Computed values

TaNiTe2 (Pmna), r2SCAN-relaxed structure, c < b < a; hybrid DFT (HSE06) (remark: without dispersion, so weakly bound layers or chains may lie too far apart); ballistic conductance per unit area across the (111) plane: 0.221 ×10¹⁵ S/m²
YReB4 (Pbam), r2SCAN structure, axes c < a < b; DFT (PBEsol); ballistic conductance per unit area across the (111) plane: 0.328 ×10¹⁵ S/m²
Sc2Rh5GaB2 (P4/mbm), r2SCAN-relaxed structure; DFT (r2SCAN); ballistic conductance per unit area across the (001) plane: 0.337 ×10¹⁵ S/m²; ballistic conductance per unit area across the (100) plane: 0.202 ×10¹⁵ S/m²; ballistic conductance per unit area across the (110) plane: 0.192 ×10¹⁵ S/m²; ballistic conductance per unit area across the (101) plane: 0.330 ×10¹⁵ S/m²; ballistic conductance per unit area across the (111) plane: 0.323 ×10¹⁵ S/m²
ullmannite-type NiSbSe, r2SCAN-relaxed structure; LAK; ballistic conductance per unit area across the (001) plane: 0.332 ×10¹⁵ S/m²; ballistic conductance per unit area across the (110) plane: 0.305 ×10¹⁵ S/m²; ballistic conductance per unit area across the (111) plane: 0.311 ×10¹⁵ S/m²
KRh2As2 (I4/mmm), r2SCAN-relaxed structure; hybrid DFT (HSE06); ballistic conductance per unit area across the (001) plane: 0.108 ×10¹⁵ S/m²; ballistic conductance per unit area across the (100) plane: 0.353 ×10¹⁵ S/m²; ballistic conductance per unit area across the (110) plane: 0.332 ×10¹⁵ S/m²; ballistic conductance per unit area across the (101) plane: 0.340 ×10¹⁵ S/m²; ballistic conductance per unit area across the (111) plane: 0.327 ×10¹⁵ S/m²
LaCu4P3 (P4/nmm), r2SCAN structure; DFT (PBEsol); ballistic conductance per unit area across the (001) plane: 0.194 ×10¹⁵ S/m²; ballistic conductance per unit area across the (100) plane: 0.234 ×10¹⁵ S/m²; ballistic conductance per unit area across the (110) plane: 0.255 ×10¹⁵ S/m²; ballistic conductance per unit area across the (101) plane: 0.246 ×10¹⁵ S/m²; ballistic conductance per unit area across the (111) plane: 0.261 ×10¹⁵ S/m²
CaCo2Si2 (I4/mmm); RPBE (remark: not checked against measurements); ballistic conductance per unit area across the (001) plane: 0.538 ×10¹⁵ S/m²; ballistic conductance per unit area across the (100) plane: 0.443 ×10¹⁵ S/m²; ballistic conductance per unit area across the (110) plane: 0.440 ×10¹⁵ S/m²; ballistic conductance per unit area across the (101) plane: 0.464 ×10¹⁵ S/m²; ballistic conductance per unit area across the (111) plane: 0.447 ×10¹⁵ S/m²; orientation-averaged ballistic conductance per unit area: 0.477 ×10¹⁵ S/m²
SrCu (P63/mmc), r2SCAN-relaxed structure; DFT (r2SCAN) (remark: without dispersion, so weakly bound layers or chains may lie too far apart); ballistic conductance per unit area across the (0001) plane: 0.337 ×10¹⁵ S/m²; ballistic conductance per unit area across the (10-10) plane: 0.366 ×10¹⁵ S/m²; ballistic conductance per unit area across the (11-20) plane: 0.363 ×10¹⁵ S/m²; ballistic conductance per unit area across the (10-11) plane: 0.373 ×10¹⁵ S/m²
KCu4S3 (P4/mmm), r2SCAN-relaxed structure; DFT (PBEsol); ballistic conductance per unit area across the (001) plane: 0.101 ×10¹⁵ S/m²; ballistic conductance per unit area across the (100) plane: 0.315 ×10¹⁵ S/m²; ballistic conductance per unit area across the (110) plane: 0.292 ×10¹⁵ S/m²; ballistic conductance per unit area across the (101) plane: 0.299 ×10¹⁵ S/m²; ballistic conductance per unit area across the (111) plane: 0.284 ×10¹⁵ S/m²
Al2NiSc (Cmcm), structure optimized with r2SCAN, axes chosen so that b > c > a; DFT (r2SCAN); ballistic conductance per unit area across the (001) plane: 0.349 ×10¹⁵ S/m²; ballistic conductance per unit area across the (100) plane: 0.553 ×10¹⁵ S/m²; ballistic conductance per unit area across the (010) plane: 0.415 ×10¹⁵ S/m²; ballistic conductance per unit area across the (110) plane: 0.559 ×10¹⁵ S/m²; ballistic conductance per unit area across the (101) plane: 0.506 ×10¹⁵ S/m²; ballistic conductance per unit area across the (011) plane: 0.406 ×10¹⁵ S/m²
Lu3Os (Pnma), r²SCAN geometry, c < a < b setting; LAK; ballistic conductance per unit area across the (001) plane: 0.211 ×10¹⁵ S/m²; ballistic conductance per unit area across the (100) plane: 0.193 ×10¹⁵ S/m²; ballistic conductance per unit area across the (010) plane: 0.253 ×10¹⁵ S/m²; ballistic conductance per unit area across the (110) plane: 0.216 ×10¹⁵ S/m²; ballistic conductance per unit area across the (101) plane: 0.208 ×10¹⁵ S/m²; ballistic conductance per unit area across the (011) plane: 0.221 ×10¹⁵ S/m²
TiOsSi (Ima2), r²SCAN geometry, c < a < b setting; DFT (r2SCAN); ballistic conductance per unit area across the (001) plane: 0.140 ×10¹⁵ S/m²; ballistic conductance per unit area across the (100) plane: 0.272 ×10¹⁵ S/m²; ballistic conductance per unit area across the (010) plane: 0.125 ×10¹⁵ S/m²; ballistic conductance per unit area across the (110) plane: 0.254 ×10¹⁵ S/m²; ballistic conductance per unit area across the (101) plane: 0.219 ×10¹⁵ S/m²; ballistic conductance per unit area across the (011) plane: 0.146 ×10¹⁵ S/m²
Ca3Ga5 (Cmcm), structure optimized with r2SCAN, axes chosen so that c > b > a; LAK; ballistic conductance per unit area across the (111) plane: 0.308 ×10¹⁵ S/m²
Pt5CdAs (P4/mmm), r2SCAN-relaxed structure; hybrid DFT (HSE06); ballistic conductance per unit area across the (001) plane: 0.402 ×10¹⁵ S/m²; ballistic conductance per unit area across the (100) plane: 0.462 ×10¹⁵ S/m²; ballistic conductance per unit area across the (110) plane: 0.464 ×10¹⁵ S/m²; ballistic conductance per unit area across the (101) plane: 0.465 ×10¹⁵ S/m²; ballistic conductance per unit area across the (111) plane: 0.470 ×10¹⁵ S/m²
Pt3In7 (Im-3m), r2SCAN-relaxed structure; LAK; ballistic conductance per unit area across the (001) plane: 0.369 ×10¹⁵ S/m²; ballistic conductance per unit area across the (110) plane: 0.341 ×10¹⁵ S/m²; ballistic conductance per unit area across the (111) plane: 0.346 ×10¹⁵ S/m²
YPtP (P-6m2), r2SCAN-relaxed structure; LAK; ballistic conductance per unit area across the (0001) plane: 0.390 ×10¹⁵ S/m²; ballistic conductance per unit area across the (10-10) plane: 0.370 ×10¹⁵ S/m²; ballistic conductance per unit area across the (11-20) plane: 0.366 ×10¹⁵ S/m²; ballistic conductance per unit area across the (10-11) plane: 0.425 ×10¹⁵ S/m²
W3CoB3 (Cmcm), r2SCAN structure, axes a < b < c; DFT (PBEsol); ballistic conductance per unit area across the (111) plane: 0.437 ×10¹⁵ S/m²
A15 V3Ir, r2SCAN-relaxed structure; LAK; ballistic conductance per unit area across the (001) plane: 0.516 ×10¹⁵ S/m²; ballistic conductance per unit area across the (110) plane: 0.514 ×10¹⁵ S/m²; ballistic conductance per unit area across the (111) plane: 0.530 ×10¹⁵ S/m²
TiPdGe (Pnma), relaxed using the r2SCAN functional, b the shortest axis and c the longest; LAK (remark: its Fermi surface is small, so slight doping could change this greatly); ballistic conductance per unit area across the (111) plane: 0.0495 ×10¹⁵ S/m²
BaPtGe3 (I4mm), r2SCAN-relaxed structure; r²SCAN with spin–orbit coupling; ballistic conductance per unit area across the (001) plane: 0.336 ×10¹⁵ S/m²; ballistic conductance per unit area across the (100) plane: 0.419 ×10¹⁵ S/m²; ballistic conductance per unit area across the (110) plane: 0.403 ×10¹⁵ S/m²; ballistic conductance per unit area across the (101) plane: 0.413 ×10¹⁵ S/m²; ballistic conductance per unit area across the (111) plane: 0.401 ×10¹⁵ S/m²
Hf2Si (I4/mcm), r2SCAN-relaxed structure; hybrid DFT (HSE06); ballistic conductance per unit area across the (001) plane: 0.483 ×10¹⁵ S/m²; ballistic conductance per unit area across the (100) plane: 0.252 ×10¹⁵ S/m²; ballistic conductance per unit area across the (110) plane: 0.246 ×10¹⁵ S/m²; ballistic conductance per unit area across the (101) plane: 0.423 ×10¹⁵ S/m²; ballistic conductance per unit area across the (111) plane: 0.385 ×10¹⁵ S/m²
NiGa5 (I4/mcm), r2SCAN-relaxed structure; DFT (PBEsol); ballistic conductance per unit area across the (001) plane: 0.579 ×10¹⁵ S/m²; ballistic conductance per unit area across the (100) plane: 0.335 ×10¹⁵ S/m²; ballistic conductance per unit area across the (110) plane: 0.312 ×10¹⁵ S/m²; ballistic conductance per unit area across the (101) plane: 0.443 ×10¹⁵ S/m²; ballistic conductance per unit area across the (111) plane: 0.406 ×10¹⁵ S/m²
Ta3S2 (Aem2), r²SCAN geometry, c < a < b setting; DFT (r2SCAN) (remark: its Fermi surface is small, so slight doping could change this greatly); ballistic conductance per unit area across the (111) plane: 0.0319 ×10¹⁵ S/m²
RuSn2 (I4/mcm), r2SCAN structure; hybrid DFT (HSE06); ballistic conductance per unit area across the (001) plane: 0.618 ×10¹⁵ S/m²; ballistic conductance per unit area across the (100) plane: 0.730 ×10¹⁵ S/m²; ballistic conductance per unit area across the (110) plane: 0.689 ×10¹⁵ S/m²; ballistic conductance per unit area across the (101) plane: 0.660 ×10¹⁵ S/m²; ballistic conductance per unit area across the (111) plane: 0.661 ×10¹⁵ S/m²
hexagonal Pd2As, r2SCAN-relaxed structure; hybrid DFT (HSE06); ballistic conductance per unit area across the (0001) plane: 0.489 ×10¹⁵ S/m²; ballistic conductance per unit area across the (10-10) plane: 0.514 ×10¹⁵ S/m²; ballistic conductance per unit area across the (11-20) plane: 0.519 ×10¹⁵ S/m²; ballistic conductance per unit area across the (10-11) plane: 0.490 ×10¹⁵ S/m²
antiperovskite Y3TlC, r2SCAN-relaxed structure; DFT (r2SCAN) (remark: its Fermi surface is small, so slight doping could change this greatly); ballistic conductance per unit area across the (001) plane: 0.0213 ×10¹⁵ S/m²; ballistic conductance per unit area across the (110) plane: 0.0192 ×10¹⁵ S/m²; ballistic conductance per unit area across the (111) plane: 0.0196 ×10¹⁵ S/m²
ScCo2Si2 (I4/mmm); DFT (r2SCAN) (remark: not checked against measurements); ballistic conductance per unit area across the (001) plane: 0.629 ×10¹⁵ S/m²; ballistic conductance per unit area across the (100) plane: 0.458 ×10¹⁵ S/m²; ballistic conductance per unit area across the (110) plane: 0.443 ×10¹⁵ S/m²; ballistic conductance per unit area across the (101) plane: 0.484 ×10¹⁵ S/m²; ballistic conductance per unit area across the (111) plane: 0.467 ×10¹⁵ S/m²; orientation-averaged ballistic conductance per unit area: 0.519 ×10¹⁵ S/m²
CaNi2P2 (I4/mmm); DFT (r2SCAN) (remark: not checked against measurements); ballistic conductance per unit area across the (001) plane: 0.665 ×10¹⁵ S/m²; ballistic conductance per unit area across the (100) plane: 0.572 ×10¹⁵ S/m²; ballistic conductance per unit area across the (110) plane: 0.570 ×10¹⁵ S/m²; ballistic conductance per unit area across the (101) plane: 0.593 ×10¹⁵ S/m²; ballistic conductance per unit area across the (111) plane: 0.574 ×10¹⁵ S/m²; orientation-averaged ballistic conductance per unit area: 0.611 ×10¹⁵ S/m²
SrPtIn2 (Cmcm), structure optimized with r2SCAN, axes chosen so that b > c > a; hybrid DFT (HSE06); ballistic conductance per unit area across the (111) plane: 0.404 ×10¹⁵ S/m²
Ni3P-type Ta3Ge, r2SCAN-relaxed structure; DFT (r2SCAN); ballistic conductance per unit area across the (001) plane: 0.190 ×10¹⁵ S/m²; ballistic conductance per unit area across the (100) plane: 0.237 ×10¹⁵ S/m²; ballistic conductance per unit area across the (110) plane: 0.236 ×10¹⁵ S/m²; ballistic conductance per unit area across the (101) plane: 0.203 ×10¹⁵ S/m²; ballistic conductance per unit area across the (111) plane: 0.211 ×10¹⁵ S/m²
Li2AuGa (F-43m), r2SCAN-relaxed structure; hybrid DFT (HSE06); ballistic conductance per unit area across the (001) plane: 0.855 ×10¹⁵ S/m²; ballistic conductance per unit area across the (110) plane: 0.831 ×10¹⁵ S/m²; ballistic conductance per unit area across the (111) plane: 0.848 ×10¹⁵ S/m²
LaRh3 (P63/mmc), r2SCAN structure; r²SCAN with spin–orbit coupling; ballistic conductance per unit area across the (0001) plane: 0.408 ×10¹⁵ S/m²; ballistic conductance per unit area across the (10-10) plane: 0.529 ×10¹⁵ S/m²; ballistic conductance per unit area across the (11-20) plane: 0.552 ×10¹⁵ S/m²; ballistic conductance per unit area across the (10-11) plane: 0.533 ×10¹⁵ S/m²